Simulation summary

We ran ωB97M-V/SMD//B3LYP-D4 with no outer waters on the aqueous conversion of [In(NH3)3(OH)(H2O)2]²⁺ (octahedral, singlet) to [In(NH3)3(OH)(H2O)]²⁺ (trigonal bipyramidal, singlet) (balanced by liquid water) (remark: not checked against measurements) and found that its standard Gibbs energy change at 25 °C is 12.3 kJ/mol.

When an MFM capacitor of tetragonal (P4mm) PbTiO$_{3}$ (001) with its VN(001) top and bottom electrodes shorted (17 cation planes thick, ending in TiO2, rock-salt VN strained to fit the film, abrupt single-domain model) is calculated with RPBE on r2SCAN+rVV10 geometries (remark: the same calculation in HSE06 missed its lab check; the electrode is strained by up to 5.3%; sensitive to the k-mesh; carriers spilled into the film in r2SCAN+rVV10, so barriers and fields reflect a pinned band edge, not the interface), the electron barrier (interface that the polarization points away from) is 0.18 eV, the electron barrier (interface that the polarization points toward) is -0.35 eV, the hole barrier (interface that the polarization points away from) is 1.54 eV and the hole barrier (interface that the polarization points toward) is 2.07 eV.

When adsorbed NH$_{3}$ on rutile TiO$_{2}$(110) after chlorination to 2.6 terminal plus 2.6 bridging Cl per nm² (molecularly adsorbed at 0.87 per nm²) is calculated with RPA+rSE@PBEsol//r2SCAN+rVV10 (remark: not checked against measurements; depends on the slab's thickness), the adsorption energy (negative if bound) is -1.65 eV.

When the gas-phase reaction AlCl → Al + Cl is calculated with a collision-limit estimate on PBE0-D3(BJ) with Lindemann falloff (remark: not checked against measurements), the log10 of an upper bound on the rate constant in s⁻¹ (300 °C, in 100 Pa of N2) is -38.1.

We ran HSE06 on r2SCAN geometries on a Ga atom (neighbours O at 1.84, 1.91, 1.97 and 2.01 Å; H at 1.71 Å; nearest metal Ga at 2.85 Å; 1.71 Å from the defect) at an O vacancy holding two H (charge +2; as one H on metal and a hydroxyl; the missing O was bonded to 3 Ga; nearest metals Ga at 1.8 Å, Ga at 1.9 Å, Ga at 2.4 Å, Ga at 3.1 Å and Ga at 3.5 Å) in amorphous Ga$_{2}$O$_{3}$ (a-Ga$_{2}$O$_{3}$) (remark: such values missed their lab check; a learned potential made the glass; the sign means little, as η is near 1) and found that its quadrupole coupling C_Q of ⁷¹Ga is 14.6 MHz and its field-gradient asymmetry η is 0.95.

When reacted pyridine (split into C5H4N (on Ir and O) and H (on Ir)) on Ir(111)-(2×2)-O (θ = 1/4, fcc sites) (at a coverage of 0.98/nm²) is calculated with r2SCAN on r2SCAN+rVV10 geometries (remark: other products may be lower), the work function with the adsorbate is 4.66 eV.

When an S vacancy near the interface of amorphous SiO2 on monolayer MoS2 (1.5 Å into the monolayer MoS2 from interface 1, total charge 0, reaction: the S vacancy + H2 → 2 H on its cations) is calculated with HISS (remark: one path at one site in one model; a higher saddle may be missing; a lower spin state wasn't relaxed; not checked against measurements), the energy of the transition state relative to the neutral site alone and H2 in the gas is 0.51 eV.

When the gas-phase reaction WO2Cl2 + H2O → WO2Cl(OH) + HCl is calculated with ωB97M(2)//PBE0-D3(BJ) (remark: not checked against measurements; the barrier from the reactants' complex may be much higher), the activation enthalpy at 298 K (one step, from separated reactants) is 41.3 kJ/mol.